HSE06 gives a defect pair of a vacancy on the O sublattice and substitutional C on the O site in monoclinic HfO2 [P21/c, No. 14] (4-fold Hf-coordinated O site (mean distance 2.20 Å) and 3-fold Hf-coordinated O site (mean distance 2.08 Å), total magnetic moment 1 μB for q = -1 and 0 μB for q = -2, metastable configuration for q = -2) (remark: such barriers missed their lab check, and real ones can be far lower) a height of the crossing point above the initial-state minimum in the configuration coordinate diagram, electron capture at q = -1 of 0.01 eV and a Marcus barrier for electron capture in charge state -1 of 0.01 eV.
HSE06-D3(BJ) gives the band of the O-H stretch of hydrogen-bonded OH bonded to Hf and Si (one mode per cell) at the reacting site after the step O-HfCl3* + H2O2 → O-HfCl2(OOH)* + HCl (earlier: HfCl4 binds at O-H and loses Cl as HCl) on hydroxylated α-cristobalite SiO2(101) (single silanols, 4.9 OH/nm²) (simulation cell of 1.6 nm²) (remark: not checked against measurements; the product may have lower forms) an infrared intensity I⊥ (per cell, field perpendicular to the surface plane) of 81 km/mol.